Calculated properties

TiRh₄Al [I4/mmm, #139] was studied in r2SCAN, where its mean atomic volume equals 14 Å³/atom.
Hg₄Al₂GeTe₅Br₈ [I4̄, #82] was studied in HSE06, where its calculated bandgap energy equals 1.1 eV.
Pm-3m YZn(111) on Pm-3m ScAl3(111) was studied in r2SCAN+rVV10, where its work of separation per unit area equals 2.37 J m⁻², its closest atomic contact across the interface equals 2.61 Å and its CPD equals -0.556 eV.
Within r2SCAN+rVV10, the lithium niobate-type LiTaO₃(112̄0)–Nb(110) interface is found to have a film–substrate separation of 1.19 Å.
Within r2SCAN+rVV10, tetragonal CrO₂(110) deposited on tetragonal Pt₂Si(112) is found to have a work of separation per unit area of 1.88 J m⁻², a closest atomic contact across the interface of 1.68 Å and a CPD of 0.890 eV.
In the lab, SiO2 (amorphous) shows an electronic permittivity of 2.13. silica [Pn3̄m, #224] was studied in r2SCAN, where its ε_elec from r2SCAN equals 3.12.
Within r2SCAN, a-HfSiO₄ with an AlLa overlayer (remark: a learned potential made the glass) is found to have a separated-electrode WF of 2.51 eV and an ideal work of separation with unrelaxed surfaces of 2.04 J m⁻².
GaAs0.0625Sb0.9375/AlAs on In0.96Ga0.04P(001) was studied in HSE06+SOC, where its conduction band offset of AlAs with respect to GaAs₀.₀₆₂₅Sb₀.₉₃₇₅ equals -0.283 eV, its valence band offset of GaAs₀.₀₆₂₅Sb₀.₉₃₇₅ with respect to AlAs equals 1.28 eV, its calculated band gap of GaAs₀.₀₆₂₅Sb₀.₉₃₇₅ equals 0.670 eV and its calculated band gap of AlAs equals 1.67 eV.
titanium dioxide [I4/mmm, #139] was studied in r2SCAN, where its driving force (−ΔE) for reaction with solid copper equals 0.00 eV per Cu atom and its first-step mass gain due to Cu uptake equals 0.0 %.
Within HSE06+SOC, the interface of GaSb with In₀.₁₈₇₅Al₀.₈₁₂₅As₀.₅₆₂₅Sb₀.₄₃₇₅ on a (001) GaSb substrate is found to have a valence band offset of GaSb with respect to In₀.₁₈₇₅Al₀.₈₁₂₅As₀.₅₆₂₅Sb₀.₄₃₇₅ of 0.599 eV and a calculated band gap of GaSb of 0.589 eV.
Within r2SCAN+rVV10, cubic TaN(100) deposited on monoclinic In₂Si₂O₇(110) is found to have a closest atomic contact across the interface of 2.03 Å and an interface dipole potential step ΔV of -1.43 eV.
trigonal MgBr₂(0001) grown on cubic BeTe(110) was studied in r2SCAN+rVV10 with HSE06 band edges, where its valence band offset of MgBr₂ with respect to BeTe equals -2.42 eV and its conduction band offset of MgBr₂ with respect to BeTe equals 0.652 eV.
Within r2SCAN+rVV10, bilayer TaS2 (remark: this method failed a lab check: work of separation) is found to have a separation energy per unit area of 0.349 J m⁻².
Within r2SCAN+rVV10 with HSE06 band edges, tetragonal LaOCl(001) grown on tetragonal AgIn₅Se₈(001) is found to have a valence band offset of LaOCl with respect to AgIn₅Se₈ of -1.60 eV and a conduction band offset of LaOCl with respect to AgIn₅Se₈ of 2.82 eV.
Within r2SCAN+rVV10 with HSE06 band edges, hexagonal MgB₂(101̄0)/orthorhombic SrZrO₃(001) (remark: this method failed a lab check: a barrier's change between two metals on one substrate) is found to have an n-type Schottky barrier of 1.56 eV and a p-type Schottky barrier of 3.74 eV.
Within r2SCAN+rVV10 with HSE06 band edges, cubic TiC(100)/cubic FeSi(100) (remark: this method failed a lab check: a barrier's change between two metals on one substrate) is found to have an n-type Schottky barrier of 0.789 eV and a p-type Schottky barrier of 0.666 eV.
tetragonal TiSb₂(101)/monoclinic ZrO₂(110), fit 2 was studied in r2SCAN+rVV10 with HSE06 band edges (remark: this method failed a lab check: a barrier's change between two metals on one substrate), where its n-type Schottky barrier equals 1.06 eV and its p-type Schottky barrier equals 4.14 eV.
Within r2SCAN+rVV10 with HSE06 band edges, monolayer BiI₃ stacked on monolayer Sb₂Te₃ (remark: this method failed a lab check: barrier for holes) is found to have a valence band offset of Sb₂Te₃ with respect to BiI₃ of 1.62 eV.
Within r2SCAN+rVV10, orthorhombic AlGaN₂(100) [wurtzite (11-20)] deposited on orthorhombic InGaN₂(010) [wurtzite (10-10)] is found to have a work of separation per unit area of 2.05 J m⁻², a closest atomic contact across the interface of 1.55 Å and an interface dipole potential step ΔV of -0.271 eV.
Within a dielectric-dependent hybrid+SOC, the interface of Ca₀.₅Pb₀.₅Zr₀.₅Ge₀.₅O₃ with NaSbO₃ on a (001) Ca₀.₅Pb₀.₅Zr₀.₅Ge₀.₅O₃ substrate is found to have a valence band offset of Ca₀.₅Pb₀.₅Zr₀.₅Ge₀.₅O₃ with respect to NaSbO₃ of 1.75 eV, a calculated band gap of Ca₀.₅Pb₀.₅Zr₀.₅Ge₀.₅O₃ of 4.44 eV and a calculated band gap of NaSbO₃ of 3.12 eV.
Within r2SCAN+rVV10, hexagonal Ti₂InN(0001) deposited on cubic Na(110) is found to have a work of separation per unit area of 1.49 J m⁻², a closest atomic contact across the interface of 2.97 Å and a CPD of 1.84 eV.
Within r2SCAN+rVV10 with HSE06 band edges, cubic SnF₃(111) grown on rhombohedral KPrO₂(0001) (remark: 4f levels left out) is found to have a valence band offset of SnF₃ with respect to KPrO₂ of -0.648 eV and a conduction band offset of SnF₃ with respect to KPrO₂ of -1.70 eV.
Within r2SCAN+rVV10, P2/c YTaO4(010) on Fd-3m C(110) is found to have a closest atomic contact across the interface of 1.44 Å.
MgVO₂ [I4₁/amd, #141] was studied in r2SCAN, where its modulus of elasticity in shear equals 113 GPa and its modulus of elasticity equals 280 GPa.